Calculated properties

At the DFT (r2SCAN) level, an In atom (bonded to 5 O; to 6 O without the defect; 2.71 Å from the defect) at an O vacancy (charge +2; the missing O was bonded to 3 In and 1 Ga; nearest metals In at 2.1 Å, Ga at 2.1 Å, In at 2.4 Å, In at 2.7 Å and Ga at 3.1 Å) in amorphous InGaO_x (In/Ga = 2/1) (remark: not checked against measurements; a learned potential made the glass; without the cell's charged background, about 0.2 eV higher per unit of positive charge; with the core hole its sign may differ) shows an initial-state In 1s binding-energy shift (relative to its element's mean in the defect-free film) of 0.47 eV and an initial-state In 1s binding-energy shift (relative to the same atom without the defect) of 0.46 eV.

According to ωB97M-V//ωB97X-D3(BJ), the gas-phase ion-pair formation e⁻ + InMe(OH2) → InMe⁻ + H2O⁺ + e⁻ (remark: not checked against measurements) has a thermochemical threshold energy at 0 K of 12.61 eV.

At the DFT (PBEsol) level, Pca2₁ Hf<sub>0.5</sub>Zr<sub>0.5</sub>O<sub>2</sub> with 6.25% Ge on the cation sites (film orientation (001), biaxial strain -3%, alloy model: one Hf<sub>15</sub>Zr<sub>15</sub>Ge<sub>2</sub>O<sub>64</sub> SQS, domain state: single, tensor axes: 1 = long axis, 3 = P direction from the fluorite reference) (remark: not checked against measurements) shows an elastic constant C44 of 90 GPa, an elastic constant C55 of 95 GPa and an elastic constant C66 of 137 GPa.

At the r²SCAN+rVV10 on rev-vdW-DF2 geometries level, an ordered monolayer of the sulfonic acid C18H38O3S (R-SO3H → RSO3* + ½ H2, R = octadecyl) on clean copper (100) surface (packing density 4.51 molecules/nm², 2 per supercell) (remark: this kind of calculation missed its lab check; such changes were mostly too negative) shows a change in work function on coating of -1.20 eV.

At the rev-vdW-DF2 level, V_O in free-standing monolayer SnO (remark: such values missed their lab check) shows a transition level above valence band (+1/0) of 1.03 eV, a transition level below conduction band (+1/0) of 2.02 eV, a transition level relative to the vacuum level (+1/0) of -4.55 eV, a transition level above valence band (0/-1) of 2.83 eV, a transition level below conduction band (0/-1) of 0.21 eV and a transition level relative to the vacuum level (0/-1) of -2.75 eV.

According to B2GP-PLYP-D3(BJ)//ωB97X-D3(BJ), gaseous NiH(dmap)⁺ (doublet, cation of: (1-dimethylamino-2-propoxo)hydridonickel) (remark: spin-contaminated) has an electronic energy of the quartet relative to the doublet of 0.38 eV.

At the PBEsol + non-self-consistent spin-orbit coupling on rescaled r²SCAN geometries level, a self-supporting film (orientation (101), thickness 1.19 nm) of molybdenum disilicide [I4/mmm] (atomic layers: 12, termination: Si on Mo (both faces), unrelaxed first interlayer spacing: 0.99 Å, temperature: 300 K, current direction: [1-1-1]) (remark: not checked against measurements) shows a ballistic conductance per width (Fermi level shifted by -0.2 eV) of 6.46 G₀/nm, a ballistic conductance per width (Fermi level shifted by -0.1 eV) of 6.66 G₀/nm, a ballistic conductance per width (Fermi level shifted by +0.1 eV) of 5.82 G₀/nm and a ballistic conductance per width (Fermi level shifted by +0.2 eV) of 4.71 G₀/nm.

At the DFT (LDA) level, wurtzite GaN alloyed with Ca and Zr at 25% and 25% of the cation sites, respectively (stress-free, Ga<sub>24</sub>Ca<sub>12</sub>Zr<sub>12</sub>N<sub>48</sub> SQS supercell, one configuration, monodomain) (remark: not checked against measurements) shows an elastic constant C11 of 214 GPa, an elastic constant C12 of 130 GPa, an elastic constant C13 of 112 GPa, an elastic constant C33 of 131 GPa and an elastic constant C44 of 61 GPa.